According to MEAM (force field), the (110) α-Ca surface (9.8 Å thick layer) has a surface formation energy of 0.47 J m⁻².
At the SevenNet-0 (machine-learned potential) level, the (110) ZrCoBi surface (space group F-43m) (10.9 Å thick layer) shows a surface formation energy of 1.06 J m⁻².
According to GGA-PBEsol, the (11-20) GaAlNP surface (space group R3m) (7.1 Å thick layer) (remark: doubtful: it includes the strain energy of another functional's geometry) has a surface formation energy of 0.67 J m⁻².
According to PW91, the (010) surface of Ta3CN2 (space group Amm2) (9.2 Å film) (remark: doubtful: it includes the strain energy of another functional's geometry) has a surface formation energy of 3.28 J m⁻².